Simulation summary

1. CdSnPAs [I2$_1$2$_1$2$_1$, #24], +2% (100) biaxial strain: PET-OMAD-S (machine-learned potential) strain energy E$_s$ 4.584 meV atom⁻¹, direction-averaged in-plane stress σ$_{ip}$ (positive for tension) 1.351 GPa
2. InAl$_2$N$_3$ [P-3m1, #164], uniaxial [1-100] strain of +2%: rMS-RPBEl strain energy E$_s$ 3.965 meV atom⁻¹, uniaxial stress (tension positive) 6.546 GPa
3. zinc-blende ZnS [F-43m], +2% uniaxial strain along [001]: Stillinger-Weber (force field) strain energy E$_s$ 1.276 meV atom⁻¹, uniaxial stress (tension positive) 1.040 GPa
4. chalcopyrite CuBSe2 [I-42d], -1.5% biaxial strain in the (100) plane: DFT (PBEsol) strain energy E$_s$ 3.484 meV atom⁻¹, direction-averaged in-plane stress σ$_{ip}$ (positive for tension) -2.273 GPa
5. ScAlN$_2$ [P3m1, #156], +1% (11-20) biaxial strain: DFT (PBEsol) strain energy E$_s$ 1.701 meV atom⁻¹, direction-averaged in-plane stress σ$_{ip}$ (positive for tension) 2.393 GPa
6. Ba2ScBiO6 [R-3], +2% biaxial strain in the (0001) plane: mBEEF strain energy E$_s$ 8.841 meV atom⁻¹, direction-averaged in-plane stress σ$_{ip}$ (positive for tension) 4.936 GPa
7. ZnSiPSb [Cc], +1.5% biaxial strain in the (001) plane: PBEsol+D3(BJ) strain energy E$_s$ 3.250 meV atom⁻¹, direction-averaged in-plane stress σ$_{ip}$ (positive for tension) 1.540 GPa
8. BaGa [R-3m, #166], uniaxial [11-20] strain of -3%: PET-OMat-S (machine-learned potential) strain energy E$_s$ 5.249 meV atom⁻¹, uniaxial stress (tension positive) -1.411 GPa
9. diantimony trisulfide [P2$_1$/c, #14], -1.6% (010) biaxial strain: r²SCAN+D3(BJ) strain energy E$_s$ 2.967 meV atom⁻¹, direction-averaged in-plane stress σ$_{ip}$ (positive for tension) -1.165 GPa
10. La4N2S3 [C2/c], -3% uniaxial strain along [010]: r2SCAN meta-GGA strain energy E$_s$ 7.471 meV atom⁻¹, uniaxial stress (tension positive) -3.217 GPa
11. Ga$_5$P$_3$Sb$_2$ [R3m, #160], uniaxial [11-20] strain of +0.8%: SevenNet-0 (machine-learned potential) strain energy E$_s$ 0.278 meV atom⁻¹, uniaxial stress (tension positive) 0.467 GPa
12. In$_2$GaAlP$_4$ [Pm, #6], under uniaxial strain of -3% in the [010] direction, other dimensions fixed: DFT (PBEsol) strain energy E$_s$ 8.842 meV atom⁻¹, uniaxial stress (tension positive) -4.238 GPa
13. alpha-cristobalite GeO2 [P41212], +2.25% uniaxial strain along [100]: PET-OMAD-S (machine-learned potential) strain energy E$_s$ 0.902 meV atom⁻¹, uniaxial stress (tension positive) 0.895 GPa
14. A15 Ta3Au [Pm-3n], +1% biaxial strain in the (001) plane: MACE-MPA-0 (machine-learned potential) strain energy E$_s$ 3.309 meV atom⁻¹, direction-averaged in-plane stress σ$_{ip}$ (positive for tension) 3.016 GPa
15. MgCdSTe [R3m, #160], +1% (0001) biaxial strain: PET-OMAD-S (machine-learned potential) strain energy E$_s$ 1.590 meV atom⁻¹, direction-averaged in-plane stress σ$_{ip}$ (positive for tension) 0.866 GPa
16. B2 rhodium aluminide [Pm-3m, #221], uniaxial [110] strain of +2%: PET-OMat-S (machine-learned potential) strain energy E$_s$ 4.056 meV atom⁻¹, uniaxial stress (tension positive) 4.842 GPa
17. AgBiF$_4$ [I4$_1$/amd, #141], +1.6% (001) biaxial strain: PET-MAD-S 1.6 (machine-learned potential) strain energy E$_s$ 3.000 meV atom⁻¹, direction-averaged in-plane stress σ$_{ip}$ (positive for tension) 1.962 GPa
18. In$_4$As$_2$NP [Cm, #8], uniaxial [001] strain of +1%: r2SCAN meta-GGA strain energy E$_s$ 0.583 meV atom⁻¹, uniaxial stress (tension positive) 0.794 GPa
19. wurtzite ZnO [P63mc], +1.2% biaxial strain in the (10-10) plane: rigid-ion Morse (force field) strain energy E$_s$ 1.661 meV atom⁻¹, direction-averaged in-plane stress σ$_{ip}$ (positive for tension) 1.910 GPa
20. Zn$_4$InGaO$_7$ [P6$_3$/mmc, #194], +1.2% (0001) biaxial strain: DFT (PBEsol) strain energy E$_s$ 2.695 meV atom⁻¹, direction-averaged in-plane stress σ$_{ip}$ (positive for tension) 3.002 GPa
21. LaY$_3$Pd$_4$O$_{10}$ [Pm, #6], +2.4% (001) biaxial strain, out-of-plane dimension fixed: r2SCAN meta-GGA strain energy E$_s$ 16.33 meV atom⁻¹, direction-averaged in-plane stress σ$_{ip}$ (positive for tension) 7.963 GPa
22. PoGa2S4 [I4/m], +3.6% biaxial strain in the (001) plane, other dimensions held: DFT (PBEsol) strain energy E$_s$ 6.278 meV atom⁻¹, direction-averaged in-plane stress σ$_{ip}$ (positive for tension) 1.056 GPa
23. SnPtS$_4$ [P-3m1, #164], uniaxial [1-100] strain of +1.5%: r²SCAN+D3(BJ) strain energy E$_s$ 2.122 meV atom⁻¹, uniaxial stress (tension positive) 2.206 GPa
24. MnP-type tungsten monophosphide, uniaxial [100] strain of -1%: MACE-MPA-0 (machine-learned potential) strain energy E$_s$ 1.254 meV atom⁻¹, uniaxial stress (tension positive) -2.705 GPa
25. Cu$_3$TaS$_2$Te$_2$ [Cmm2, #35], uniaxial [010] strain of +1.5%: r2SCAN meta-GGA strain energy E$_s$ 1.000 meV atom⁻¹, uniaxial stress (tension positive) 0.908 GPa
26. ZrGe [Cmcm], +3% biaxial strain in the (001) plane, other dimensions held: PET-OMAD-S (machine-learned potential) strain energy E$_s$ 26.95 meV atom⁻¹, direction-averaged in-plane stress σ$_{ip}$ (positive for tension) 7.306 GPa
27. 2H delafossite silver aluminium oxide, uniaxial [0001] strain of +3%: DFT-LDA strain energy E$_s$ 14.66 meV atom⁻¹, uniaxial stress (tension positive) 14.19 GPa
28. InAl3Sb4 [Pmm2], +1.6% uniaxial strain along [100]: r2SCAN meta-GGA strain energy E$_s$ 1.887 meV atom⁻¹, uniaxial stress (tension positive) 1.219 GPa
29. ordered In<sub>0.25</sub>Ga<sub>0.25</sub>Al<sub>0.5</sub>P [P-42m], +2.4% [001] uniaxial strain: TM strain energy E$_s$ 2.671 meV atom⁻¹, uniaxial stress (tension positive) 1.825 GPa
30. rhombohedral barium metatitanate [R3m, #160], uniaxial [11-20] strain of +0.75%: BEEF-vdW strain energy E$_s$ 0.131 meV atom⁻¹, uniaxial stress (tension positive) 0.340 GPa
31. Ag$_2$HgSnS$_4$ [I-42m, #121], under uniaxial strain of +1% in the [001] direction, other dimensions fixed: r2SCAN meta-GGA strain energy E$_s$ 0.538 meV atom⁻¹, uniaxial stress (tension positive) 0.694 GPa
32. MgCd$_3$S$_3$Se [P3m1, #156], +2.4% (0001) biaxial strain: PET-MAD-S 1.6 (machine-learned potential) strain energy E$_s$ 7.885 meV atom⁻¹, direction-averaged in-plane stress σ$_{ip}$ (positive for tension) 2.040 GPa